Calculated properties

ZrNb₂WC₄ (#160) / OFR2 / formation energy -0.60 eV/atom
MgCd₇S₅Se₃ (#156) / DFT (PBEsol) / formation energy -0.68 eV/atom
RuSbP (#31) / DFT (PBEsol) / formation energy -0.42 eV/atom
Zr₄HfC₄ (#87) / DFT (r2SCAN) / formation energy -0.99 eV/atom
Ca₄Mg₂As₂BiSb (#8) / DFT (PBEsol) / formation energy -0.95 eV/atom
WMo5N3 (P3m1) / PET-OMAD-S (machine-learned potential) / formation energy -0.44 eV/atom
CuBi₂S₃F (#11) / PBEsol+D3 / formation energy -0.85 eV/atom
PbGe2F6 (C2/m) / DFT (PBEsol) / formation energy -2.15 eV/atom